Crystal, Space group, Case, Method, Remark, Vertical photoionisation energy for electron release from charge state -5 [eV], Vertical emission energy for radiative capture of a hole by the defect in charge state -5 [eV]
o-HfO2, Pca2_1, "W_Hf center, spin state with total moment 0 μB for defect charge -4 and 1 μB for defect charge -5", HSE, one charge is never the lowest (negative U); an unsure charge correction; such energies were too low in their lab check, 1.22, 4.87